Calculated properties

Task: estimate the r2SCAN-D4//ωB97X-D3(BJ) result for gaseous W(C6H6) (name: (benzene)tungsten) (remark: the singlet is spin-contaminated, so the true gap may differ much; a ground state's spin is unsure).
Answer: electronic energy difference (singlet minus triplet) 0.09 eV

Q: What does rev-vdW-DF2 give for Mo(OH)(ads) + H(ads) → Mo(ads) + H2O(ads) on Si-terminated Mo3Si(110) (remark: this method missed its lab check; the saddle is only one stage's, and another may be higher; DFT didn't follow the whole path)?
A: The activation barrier with respect to the separately adsorbed reactants is 1.78 eV.

Task: estimate the r2SCAN+rVV10 result for CF3COOH adsorbed on a bare TiSi2 (C54) (001) slab (not dissociated, surface concentration 0.64E14 cm-2) (remark: the thin slab distorts; the surface is metastable, as it has a lower form).
Answer: deformation energy of the substrate 0.19 eV, E_def(adsorbate) 3.48 eV, interaction energy of the deformed adsorbate and surface -6.35 eV and dispersion component of the adsorption energy from the nonlocal correlation functional -0.38 eV

Q: What does rev-vdW-DF2 give for the reaction MoO2I2(g) + 2/3 NH3(g) → Mo(s) + 1/3 N2(g) + O2(g) + 2 HI(g) (remark: this method missed its lab check, putting depositions too far uphill)?
A: The reaction energy (electronic) is 5.99 eV, the reaction free energy at 200 °C with each gas at 1 bar is 4.71 eV, the reaction free energy at 300 °C with each gas at 1 bar is 4.50 eV and the reaction free energy at 400 °C with each gas at 1 bar is 4.29 eV.

Q: What does DFT-r2SCAN give for cubic zinc-blende AlN with 41.7% of the cations substituted by Sc (fully relaxed, single Al28Sc20N48 SQS) (remark: not checked against measurements)?
A: The energy difference from the wurtzite phase, E − E_wurtzite is 41.7 meV per formula unit.

Q: What does HSE06-D3(BJ)//r2SCAN+rVV10 give for the etch step (*O)2(*SiF)SiF + F2(g) → (*O)2SiF2 + *SiF2 (F2 breaking the Si-Si dimer bond; O inserted in two of its back bonds) on Si(100)-2×1 with the dangling bond of every dimer atom saturated by one F (lateral cell size: 1.18 nm²) (remark: not checked against measurements)?
A: The relative energy of the product (separated reactants = 0) is -8.72 eV.

Q: What does RPBE on rescaled r2SCAN geometries give for an isolated 1.19 nm thick (111) slab of zirconium nitride (space group Fm-3m, cubic) (9 atomic layers, Zr-terminated on both sides, T = 300 K, transport along [1-21]) (remark: not checked against measurements)?
A: The ballistic electrical conductance per unit width with a rigid -0.2 eV shift of the Fermi level is 10.2 G₀/nm, the ballistic electrical conductance per unit width with a rigid -0.1 eV shift of the Fermi level is 9.54 G₀/nm, the ballistic electrical conductance per unit width with a rigid +0.1 eV shift of the Fermi level is 8.92 G₀/nm and the ballistic electrical conductance per unit width with a rigid +0.2 eV shift of the Fermi level is 9.55 G₀/nm.

Task: estimate the r2SCAN+rVV10 result for wurtzite-structure Al0.75Sc0.25N with 18.8% cation-site occupancy by titanium and 6.25% charge-compensating metal-site vacancies (fully relaxed, single Al24Sc12Ti9N48 SQS).
Answer: mean basal-plane Born effective charge of Al (⊥ c) 2.74 e, mean Born effective charge of aluminum parallel to the c axis 2.92 e, mean basal-plane Born effective charge of Ti (⊥ c) 3.85 e, mean Born effective charge of titanium parallel to the c axis 4.17 e, mean basal-plane Born effective charge of Sc (⊥ c) 3.15 e and mean Born effective charge of scandium parallel to the c axis 3.59 e

Q: What does r2SCAN+rVV10 give for a free-standing (011) film of 8 cation layers cut from monoclinic (P21/c) HfO2 (with 3 NH3 taken up on each face per 37 Å² cell) (remark: not checked against measurements)?
A: The in-plane surface stress τ in the direction of the 5.09 Å cell vector (positive in tension) is -1.00 N/m, the surface stress component perpendicular to the 5.09 Å axis (positive in tension) is 0.87 N/m and the shear surface stress abs(f12) (axis 1 along the 5.09 Å lattice vector) is 0.41 N/m.

Task: estimate the RPBE result for a N3≡Ga• dangling bond near the SiO2/Al0.25Ga0.75N polar-face interfaces (0.6 Å into the Al0.25Ga0.75N from interface 1, the metal face, (0001), of Al0.25Ga0.75N against SiO2, total charge 0, reaction: among the atoms of Ga• + HF, a step that breaks O-H and forms O-H) (remark: one path at one site in one model; not checked against measurements).
Answer: final-state energy, EFS, with the bare neutral dangling bond and HF in the gas phase as the energy zero 0.34 eV and reaction energy ΔEr with non-interacting reactants and non-interacting products 1.08 eV

Q: What does r2SCAN + spin-orbit coupling + Boltzmann transport give for Os (space group P63/mmc)?
A: The ρph along the a axis at 673 K is 22.8 μΩ cm, the electrical resistivity due to phonon scattering at 673 K, current along c is 14.9 μΩ cm and the directionally averaged electron-phonon resistivity at 673 K is 19.3 μΩ cm.

Q: What does a mean-field microkinetic model on RPBE//rev-vdW-DF2 (worse than guessing on published processes) give for thermal ALD of Al3Ti on Al-terminated Al3Ti(110) from TiCpCl3, then Al(CH3)2Cl, then H2 (doses: 10 Pa for 2 s then 100 Pa for 10 s then 100 Pa for 10 s, with 5 s purges) (remark: this model missed its lab check; the model has no sink for the precursor's carbon, so any that stays limits growth; saturation is unsure, as dense layers rebuild the surface; no growth of Al3Ti, with solid C favoured; that may be false, as this functional puts deposition too far uphill)?
A: The net per-cycle Al growth at 400 °C is 0.00 atoms/nm² and the net per-cycle Ti growth at 400 °C is 0.00 atoms/nm².

Task: estimate the r2SCAN with half a core hole result for an O atom (neighbours Ga at 1.82 Å (which has 4 O), Ga at 1.84 Å (4 O), Zn at 2.12 Å (4 O); 2.24 Å from the defect) at an O vacancy (charge +2; the missing O was bonded to 1 Ga and 3 Zn; nearest metals Zn at 1.9 Å, Zn at 2.4 Å, Ga at 2.8 Å, Zn at 3.0 Å and Zn at 3.1 Å) in amorphous In-Ga-Zn oxide (In:Ga:Zn = 1:3:6) (1 eV broadening, energy scale calibrated to ZnO's measured peak) (remark: such values missed their lab check; a learned potential made the glass).
Answer: leading-edge position of the O K-edge XAS at σ_abs = 0.25 Mb 532.28 eV, E_centroid (O K-edge XAS, 528–548 eV) 539.07 eV, O K-edge XANES peak energy (peak 1 of 2) 534.4 eV and O K-edge XAS peak position (peak 2 of 2) 538.1 eV

Task: estimate the r2SCAN+rVV10 result for an N atom (bonded to 2 C) of gaseous N,N'-diisopropylacetamidine (HiPr-amd) (isolated molecule).
Answer: distance from N to its nearest bonded C neighbour 1.28 Å and maximum bond distance r_max(N–C) 1.45 Å

Q: What does CCSD(T)//ωB97X-D3(BJ) give for the appearance of Br⁺ from gaseous GeCl2Br under electron impact (co-products: GeCl2 + 2 e⁻) (remark: not checked against measurements)?
A: The thermodynamic energy threshold E_thr at 0 K is 12.99 eV.

Q: What does transition-state theory on optB88-vdW//r2SCAN+rVV10 give for the reaction HfCp(NMe2)3 → C11H22HfN3* + H* (by C-H scission; HfCp(NMe2)3 = (cyclopentadienyl)tris(dimethylamido)hafnium) at a full inhibitor layer of (dimethylamino)trimethylsilane (bound by SiMe3(NMe2) → SiC5H14N* + ½ H2; 2.0 per nm²), less one molecule per cell, on clean (110) facet of W (at a gas pressure of 10 Pa, in a 1.48 nm² simulation cell) (remark: not checked against measurements; an unconfirmed saddle; with estimated vibrations)?
A: The kB T² d ln k/dT for the reaction from the adsorbed state at 250 °C is 0.92 eV, the log10 of the rate constant from the adsorbed state in s⁻¹ at 250 °C is 4.2, the log10 kr (reverse reaction, kr in s⁻¹) at 250 °C is 0.5 and the log10 of the reactive sticking coefficient at 250 °C is -0.9.

Q: What does r2SCAN ΔSCF give for the complex formed by a Sn-site vacancy and a H interstitial in tetragonal rutile tin dioxide (charge -3, atom: O with 2 Sn at 1.93 to 1.95 Å, 2.2 Å from the defect) (remark: such values missed their lab check)?
A: The O 1s binding energy shift with respect to the pristine bulk is -2.62 eV, the O 1s BE shift due to initial-state effects, relative to the perfect lattice is -2.67 eV and the final-state relaxation contribution to the O 1s BE shift from the perfect-lattice value is 0.05 eV.

Task: estimate the r2SCAN+rVV10 result for adsorbed H2O on Ge(111):H with every surface Ge site bearing one H (not dissociated, surface concentration 0.80E14 cm-2).
Answer: net Bader charge of the adsorbate -0.01 e and adsorption-induced vacuum level shift -0.12 eV

Task: estimate the HSE06 (relaxed in HSE06) result for nitrogen substituting for oxygen in amorphous gallium zinc oxide with Ga:Zn = 5:1 (in place of an O atom that had two Ga neighbors at 1.81 and 1.84 Å and one Zn neighbor at 2.08 Å) (remark: a learned potential made the glass; not checked against measurements, and a related check on crystals missed; one site in one model).
Answer: reaction energy for filling the oxygen vacancy with ½N2 (charge state 0 → -1, Fermi level at the CBM, negative if favorable) -0.33 eV and reaction energy for filling the oxygen vacancy with ½N2 (charge state +2 → -1, Fermi level at the CBM, negative if favorable) -1.75 eV

Task: estimate the transition-state theory on r2SCAN+rVV10 result for the reaction [C2H3O2]* + Mo(NMe2)4 → NMe2* + [C2H3O2]Mo(NMe2)3 (Mo(NMe2)4 = tetrakis(dimethylamido)molybdenum) at a full inhibitor layer of acetic acid (bound by AcOH + OH* → C2H3O2* + H2O; 3.4 per nm²) on amorphous SiO2 with 4.1 OH per 100 Å² of surface (at a gas pressure of 10 Pa, in a 1.45 nm² simulation cell) (remark: not checked against measurements; an unconfirmed saddle; one patch of a glass that a learned potential made; the slab has a lower form; with estimated vibrations).
Answer: kB T² d ln k/dT for the reaction from the adsorbed state at 250 °C 0.65 eV, log10 of the prefactor of the reaction from the adsorbed state in s⁻¹ at 250 °C 13.1, log10 of the rate constant from the adsorbed state in s⁻¹ at 250 °C 6.8, log10 kr (reverse reaction, kr in s⁻¹) at 250 °C 5.7 and log10 of the reactive sticking coefficient at 250 °C -8.9

Task: estimate the DFT-HSE06 result for an O2 molecule at an interstitial site in amorphous InGaZnO with an In:Ga:Zn ratio of 2:1:1 (adjacent to a void, where the 0 charge state is a spin-triplet O2 molecule with one O coordinated to In at 2.43 Å and the other to no cation, EF at the conduction band edge, with respect to gaseous O2) (remark: a learned potential made the glass; not checked against measurements, and a related check on crystals missed; without dispersion; one site in one model).
Answer: ΔEf (charge 0) 1.18 eV, ΔEf (charge -1) 0.34 eV and ΔEf (charge -2) 0.08 eV

Task: estimate the rev-vdW-DF2 result for the AbA CbC configuration of the heterobilayer formed by H-WSTe (bottom-up atomic sequence Te/W/S) over WSe2 (stacking sequence read from the bottom up, capital letters denote anions, lattice-matched by strain) (remark: not checked against measurements).
Answer: calculated electronic band gap 0.92 eV

Task: estimate the scalar-relativistic MP2 result for the isolated neutral Zr–Sb diatomic system (lowest-energy electronic solution found, head-on encounter, energy as ECM) (remark: not checked against measurements).
Answer: r_min(E = 1 eV) 2.039 Å, r_min(E = 30 eV) 1.529 Å, r_min(E = 100 eV) 1.225 Å, r_min(E = 300 eV) 0.950 Å, r_min(E = 1000 eV) 0.702 Å and r_min(E = 3000 eV) 0.497 Å

Task: estimate the transition-state theory on r2SCAN+rVV10 result for the reaction MoOF4 → MoOF3* + F* at a full inhibitor layer of acetylacetone (enol) (bound by Hacac → C5H7O2* + ½ H2; 3.4 per nm²) on pristine TiN(100) (at a gas pressure of 10 Pa, in a 1.78 nm² simulation cell) (remark: not checked against measurements; each molecule is taken to wait as the bound ion; its electronic state is in doubt; the adsorbed precursor is ionized, so this holds only at about one per cell; with estimated vibrations).
Answer: kB T² d ln k/dT for the reaction from the adsorbed state at 400 °C 1.43 eV, log10 of the prefactor of the reaction from the adsorbed state in s⁻¹ at 400 °C 10.8, log10 of the rate constant from the adsorbed state in s⁻¹ at 400 °C 0.1 and log₁₀ of the forward reaction rate per surface site (s⁻¹) at 400 °C, back reaction ignored 0.1